clean (111) facet of Cu, reaction Ru(EtCp)2 → C14H17Ru* + H* (by C-H scission; Ru(EtCp)2 = bis(ethylcyclopentadienyl)ruthenium) at a full inhibitor layer of isopropanol (bound by iPrOH → C3H7O* + ½ H2; 3.4 per nm²), 1.48 nm² cell by r2SCAN+rVV10 (remark: the inhibitors move aside, over an unknown barrier) → reacting C···H separation at the transition state 1.80 Å, reacting H···Cu separation at the transition state 1.61 Å, reacting C···Cu separation at the transition state 2.05 Å
clean (0001) facet of Ru, reaction CCTBA → C12H9Co2O6* + H* (by C-H scission; CCTBA = dicobalt hexacarbonyl tert-butylacetylene) at a full inhibitor layer of (dimethylamino)trimethylsilane (bound by SiMe3(NMe2) → SiC5H14N* + ½ H2; 1.9 per nm²), less one molecule per cell,, 1.57 nm² cell by r2SCAN+rVV10 (remark: an unconfirmed saddle) → reacting C···H separation at the transition state 1.59 Å, reacting H···Ru separation at the transition state 1.64 Å, reacting C···Ru separation at the transition state 2.04 Å
clean (110) facet of W, reaction Hf(NMe2)4 → C8H23HfN4* + H* (by C-H scission; Hf(NMe2)4 = tetrakis(dimethylamido)hafnium) at a full inhibitor layer of 1-hexene (bound by BuCHCH2 → C6H11* + ½ H2; 3.4 per nm²), less one molecule per cell,, 1.48 nm² cell by r2SCAN+rVV10 → reacting C···H separation at the transition state 1.69 Å, reacting H···W separation at the transition state 1.82 Å, reacting C···W separation at the transition state 2.64 Å
(2×1) oxygen-covered Mo(110) surface (½ ML in threefold sites), reaction Ru(EtCp)2 → C14H17Ru* + H* (by C-H scission, on the surface's metal atoms; Ru(EtCp)2 = bis(ethylcyclopentadienyl)ruthenium) at a full inhibitor layer of aniline (bound by aniline → C6H6N* + ½ H2; 3.9 per nm²), 1.82 nm² cell by r2SCAN+rVV10 → reacting C···H separation at the transition state 1.86 Å, reacting H···Mo separation at the transition state 1.78 Å, reacting C···Mo separation at the transition state 2.73 Å